(010) Ca₂AlSi surface (Amm2), 6.6 Å film / HSE06 (remark: doubtful: it includes the strain energy of another functional's geometry) / surface energy per unit area 0.94 J/m2
(110) HgSnBi₂ surface (Fm-3m), 10.8 Å film / r²SCAN+SOC (remark: doubtful: it includes the strain energy of another functional's geometry) / surface energy per unit area 0.20 J/m2
Ti3GaO (Cmcm), (110) surface, 5.9 Å film / PBEsol / surface energy per unit area 2.21 J/m2
(100) BaYNO surface (Pca2₁), 7.1 Å film / r²SCAN / surface energy per unit area 0.86 J/m2
(001) Ti₂In surface (Cmcm), 12.0 Å film / HSE06 (remark: doubtful: it includes the strain energy of another functional's geometry) / surface energy per unit area 1.86 J/m2
(101) CoNi₄ surface (I4/m), 8.8 Å film / HISS (remark: doubtful: it includes the strain energy of another functional's geometry) / surface energy per unit area 1.17 J/m2
(110) TaMoN surface (P4/nmm), 8.7 Å film / r²SCAN / surface energy per unit area 2.57 J/m2
(11-20) Cr₂C surface (R-3m), 5.5 Å film / HSE03 (remark: doubtful: it includes the strain energy of another functional's geometry) / surface energy per unit area 3.54 J/m2
HfPo (P63/mmc), (11-20) surface, 9.3 Å film / OFR2 (remark: doubtful: it includes the strain energy of another functional's geometry) / surface energy per unit area 0.73 J/m2
(100) Sr₂ScO₃Cl surface (P4/nmm), 6.1 Å film / vdW-DF2 (remark: doubtful: it includes the strain energy of another functional's geometry) / surface energy per unit area 0.99 J/m2
(100) alpha-Sr₂VO₄ surface, 9.4 Å film / vdW-DF (remark: doubtful: it includes the strain energy of another functional's geometry) / surface energy per unit area 1.19 J/m2
(001) Ir₂Ni surface (I4/mmm), 5.4 Å film / vdW-DF3-opt1 (remark: doubtful: it includes the strain energy of another functional's geometry) / surface energy per unit area 3.35 J/m2